Computed values

YSc5N6 (P4/mmm) by DFT-HSE06 → computed largest energy gap near the Fermi level 0.914 eV, computed HOMO-LUMO energy gap ΔE_HL 0.914 eV
PtNi5 (10-10) (P-3m1), 4.4-Å-thick slab by DFT-HSE06 → magnetic moment 0.9 μB/atom